Simulation summary

tetragonal BiO4Pa(1 0 1) surface in I4_1/amd
functional: r2SCAN
surface energy: 0.76 J/m²

orthorhombic BCr2O6V(1 1 1) surface in Pnma
functional: r2SCAN
surface energy: 1.73 J/m²

tetragonal In5N4Ni13Pd4Zn2(1 0 1) surface in P4/mmm, treated as non-magnetic
functional: r2SCAN
surface energy: 1.42 J/m²

cubic distrontium germanide (Sr2Ge) in Fm-3m, (3 3 1) slab
functional: r2SCAN
surface energy: 0.57 J/m²

hexagonal BeGa3Ta2Zr3(11-20) surface in P6_3/mcm
functional: PBEsol
surface energy: 2.20 J/m²

cubic CuO4Tc(2 2 1) surface in P-43m
functional: r2SCAN+U+rVV10
surface energy: 0.47 J/m²

orthorhombic Al2Fe3Si4(1 5 0) surface in Cmcm, treated as non-magnetic
functional: r2SCAN
surface energy: 1.98 J/m²

monoclinic ordered GaSe0.5S0.5(0 0 1) surface in C2/c
functional: r2SCAN
surface energy: 0.08 J/m²

orthorhombic Al3AsS3(0 1 0) surface in Cmc2_1
functional: r2SCAN+rVV10
surface energy: 0.59 J/m²

Mo5Al13 in C2/m, (20-3) surface
functional: r2SCAN
surface energy: 2.00 J/m²

hexagonal AlB4ScW2(0001) surface in P6_3/mmc
functional: r2SCAN
surface energy: 2.56 J/m²

YAl3Te6 in P-31c, (11-21) surface
functional: r2SCAN+rVV10
surface energy: 0.41 J/m²

TiSi2 in Cmmm, (061) surface
functional: r2SCAN
surface energy: 1.39 J/m²

monoclinic AlLiSb2Se2Sr3(1 0 -2) surface in P2_1/c
functional: r2SCAN+rVV10
surface energy: 0.67 J/m²

rhombohedral AlGaLa2O6(01-18) surface in R-3
functional: r2SCAN
surface energy: 1.44 J/m²

triclinic Al4BFGaHNa8O26Si6(1 0 -1) surface in P1
functional: r2SCAN
surface energy: 1.02 J/m²

monoclinic Er2Ga3Pt9(2 0 1) surface in C2/c
functional: r2SCAN
surface energy: 1.68 J/m²

cubic Mg8Rh4Sr3(2 1 0) surface in Fm-3m
functional: r2SCAN
remark: perhaps lowered by a distortion
surface energy: 0.78 J/m²

Mn9Ag2Al5 in P4/mmm, (001) surface
functional: r2SCAN
surface energy: 1.20 J/m²

Pt2SbP7F24 in R3m, (10-11) surface
functional: r2SCAN+rVV10
surface energy: 0.12 J/m²

Hf3Re3N in Fd-3m, (311) surface
functional: PBEsol
surface energy: 3.01 J/m²

trigonal Ba2GaNbO6(10-10) surface in P-3m1
functional: r2SCAN
surface energy: 1.23 J/m²

orthorhombic AgInS2Se2Sn(0 1 3) surface in Imma
functional: r2SCAN+rVV10
surface energy: 0.55 J/m²

hexagonal Al3C3La(20-21) surface in P6_3mc
functional: r2SCAN
remark: may be polar
surface energy: 1.45 J/m²

monoclinic Be4Se5Zn(1 0 1) surface in P2_1
functional: r2SCAN+rVV10
surface energy: 0.63 J/m²

Nd3As3Se2 in C2/m, (100) surface
functional: r2SCAN+rVV10
surface energy: 0.56 J/m²

monoclinic Fe3Pd4(1 1 2) surface in C2/m
functional: r2SCAN
surface energy: 1.69 J/m²

monoclinic magnesium ferrite (MgFe2O4) in P2/c, (1 1 -1) slab
functional: r2SCAN
remark: may be polar
surface energy: 1.63 J/m²

hexagonal Al2B4C5Ti5W4(10-10) surface in P6_3/mmc
functional: PBEsol
surface energy: 2.66 J/m²

monoclinic AgBeNaS4Si(2 3 0) surface in Pc
functional: r2SCAN
remark: perhaps lowered by a distortion
surface energy: 0.38 J/m²

hexagonal AlLaNi(30-31) surface in P-62m, treated as non-magnetic
functional: r2SCAN
surface energy: 1.18 J/m²

monoclinic cuprous oxide (Cu2O) in C2/m, (4 0 -1) slab
functional: r2SCAN+U+rVV10
remark: may be polar
surface energy: 1.13 J/m²